Crystal	Case	Theory	Remark	Passivation reaction energy (negative if exothermic) exchanging atoms with H2 molecules (Fermi level at mid-gap of InP) [eV]
an O vacancy with added H near the interface of Al2O3 on In-terminated InP(001)	0.1 Å into the amorphous Al2O3 from interface 1, the upper cation-terminated (001) face of InP against Al2O3	HSE06	one site in one model; includes a wider rearrangement of the stack; the passivant doesn't stay bonded at the defect; a nearby site is lower; a lower state of another sort isn't counted; not checked against measurements	-1.40